DFT results

| crystal | space group | system | functional | remark | conduction-band effective mass [mₑ] | expt. |
|---|---|---|---|---|---|---|
| MgSn₄GeO₆ | Pmm2, orthorhombic | - | r2SCAN+rVV10 | doubtful: the gap is so narrow that the bands may be inverted | 0.40 | - |
| Al₂InP₂As | Cm, monoclinic | - | PBE+D3 | - | 0.36 | - |
| GeSb₂S₂Te₂ | R3m, rhombohedral | - | r2SCAN+rVV10 | doubtful: the k-points may have missed a band edge, or a crossing of bands | 0.15 | - |
| La4Al3GaO12 | R-3 | - | PBEsol | - | 0.99 | - |
| Sb2Se3 | Pnma | sheet, 1 layer | PBE+D3(BJ) | - | 0.14 | - |
| SnSiO₄ | I4₁md, tetragonal | - | LDA | - | 0.28 | - |
| Hf₂ZrTiS₈ (hafnium zirconium titanium sulfide) | P2/m, monoclinic | freestanding sheet, 2 layers | PBE+D3(BJ) | doubtful | 0.53 | - |
| Li2TaNbO6 | R3 | - | PBE | doubtful: the result may have an error that comes from the set-up or the analysis | 1.40 | - |
| In₂Ga₃AlN₆ (indium gallium aluminum nitride) | Pm, monoclinic | - | PBE | - | 0.10 | - |
| Sc₈AlInN₁₀ (scandium aluminum indium nitride) | P1̄, triclinic | - | LDA | - | 0.32 | - |
| InGaS₂ (indium gallium sulfide) | R3m, rhombohedral | freestanding sheet, 3 layers | PBE+D3(BJ) | - | 0.21 | - |
| 3R-MoSe₂ | - | - | LDA | - | 0.55 | MoSe2 (P63/mmc): electron mass 0.8 m_e (monolayer) |
| Sn₃GeO₈ | I4̄2m, tetragonal | - | PBEsol | - | 0.14 | - |
| Al₄P₃As | R3m, rhombohedral | - | r2SCAN | - | 0.33 | - |
| MgCd2S3 | Cm | - | r2SCAN | - | 0.21 | - |
| Pb₄HfTiSn₂O₁₂ | I4mm, tetragonal | - | PBEsol | - | 0.38 | - |
| Al₄AsSb₃ | P4̄3m, cubic | - | WC | - | 0.17 | - |
| Zr₂TiSnS₈ (zirconium titanium tin sulfide) | - | freestanding sheet | vdW-DF-C09 | - | 0.38 | - |
| SiSSe | P3m1, trigonal | freestanding sheet, 1 layer | LDA | - | 0.24 | - |
| Hg2In3GaSe8 | C2 | - | PBEsol | - | 0.08 | - |
| Al₃AsPSb | C222₁, orthorhombic | - | PBEsol | doubtful | 0.34 | - |
| BN | P-6m2 | sheet, 5 layers | r2SCAN+rVV10 | doubtful: two programs disagree under rev-vdW-DF2 | 0.50 | - |
| Bi₂Sb₄Se₆Te₃ | C2/m, monoclinic | - | r2SCAN+D3(BJ) | - | 0.13 | - |
| Hf₂ZrSnO₈ (hafnium zirconium tin oxide) | Pmmm, orthorhombic | - | PBEsol | - | 0.41 | - |
| Mg₂SiGeO₆ | R3, rhombohedral | - | PBEsol | - | 0.38 | - |
| In₄Se₃S | Pm, monoclinic | - | r2SCAN+D3(BJ) | - | 0.13 | - |
| Cd2Zn2Sn3GeO12 | R3 | - | PBEsol | - | 0.18 | - |
| Sr2HfZrO6 | I4/m | - | PBEsol | - | 0.66 | - |
| Y₂ScAl₂In₃N₈ | Cmm2, orthorhombic | - | PBE | doubtful: the gap is so narrow that the bands may be inverted | 0.06 | - |
| W₂S₃Se | Cm, monoclinic | freestanding sheet, 1 layer | LDA | doubtful | 0.43 | - |
| B₂PN | Cm, monoclinic | - | PBE | - | 0.43 | - |
| CrSiTe₃ | R3̄, rhombohedral | - | PBE+D3(BJ) | doubtful: the gap is so narrow that the bands may be inverted | 0.93 | - |